| Formula | Space group | Case | Functional | Result | lab value |
|---|---|---|---|---|---|
| NaHgGe | P21/c | - | LDA | density 7.48 g/cm3; formation energy with respect to competing phases 39 meV per atom; N(EF) 0.17 per eV per atom | - |
| kusachiite (copper bismuth oxide) | - | - | PBEsol | density 8.77 g/cm3; formation energy with respect to competing phases -9 meV per atom | density = 8.5 g/cm³ (kusachiite) |
| Zr5OsIr2 | No. 38 | - | r2SCAN | density 11.08 g/cm3; formation energy with respect to competing phases 50 meV per atom; atomisation energy per atom 7.03 eV per atom; N(EF) 0.81 per eV per atom | - |
| CaAs2P | P-1 | - | r2SCAN+rVV10 | density 4.16 g/cm3; formation energy with respect to competing phases 5 meV per atom; atomisation energy per atom 3.68 eV per atom | - |
| full-Heusler Ni2HfSn | No. 225 | - | r2SCAN | density 11.40 g/cm3; formation energy with respect to competing phases 71 meV per atom; atomisation energy per atom 5.21 eV per atom; N(EF) 0.47 per eV per atom | density = 11.35 g/cm³ (AlCu2Mn type, powder, X-ray density) |
| Sc2SiSe | No. 63 | - | HSE06 | density 4.30 g/cm3; formation energy with respect to competing phases 7 meV per atom | - |
| nickel tungstate | No. 13 | - | r2SCAN+U+rVV10 | density 7.99 g/cm3; formation energy with respect to competing phases -73 meV per atom | - |
| zirconium trisulfide | No. 11 | - | r2SCAN+rVV10 | density 3.72 g/cm3; formation energy with respect to competing phases -92 meV per atom; atomisation energy per atom 5.24 eV per atom | density = 3.82 g/cm³ |
| perovskite neodymium scandate | - | - | r2SCAN+rVV10 | density 6.12 g/cm3; formation energy with respect to competing phases -63 meV per atom | density = 6.122 g/cm³ (perovskite, from unit-cell volume) |
| Sr2Cu2CoO2S2 | No. 139 | - | r2SCAN+rVV10 | density 5.51 g/cm3; formation energy with respect to competing phases 53 meV per atom; atomisation energy per atom 4.81 eV per atom | - |
| Bi3ScO6 | No. 148 | - | r2SCAN | density 8.33 g/cm3; formation energy with respect to competing phases 106 meV per atom; atomisation energy per atom 4.61 eV per atom | - |
| PrSi2 | I41/amd | - | r2SCAN | density 5.15 g/cm3; formation energy with respect to competing phases 10 meV per atom; N(EF) 0.46 per eV per atom | density = 5.64 g/cm³ (β, X-ray) |
| magnesium orthogermanate | No. 74 | - | r2SCAN+rVV10 | density 4.32 g/cm3; formation energy with respect to competing phases 9 meV per atom; atomisation energy per atom 5.34 eV per atom | Mg2GeO4 (olivine, Pnma): density = 4.029 g/cm³ (single crystal, 298 K) |
| As2TeSe2 | R-3m | - | optB86b-vdW | density 5.89 g/cm3; formation energy with respect to competing phases 46 meV per atom | - |
| Sc6RhTe2 | No. 189 | - | r2SCAN+rVV10 | density 5.31 g/cm3; formation energy with respect to competing phases -2 meV per atom; atomisation energy per atom 4.89 eV per atom; N(EF) 0.91 per eV per atom | - |
| TaRu4Zn3 | No. 123 | no spin | r2SCAN | density 11.68 g/cm3; atomisation energy per atom 4.84 eV per atom; N(EF) 1.013 per eV per atom | - |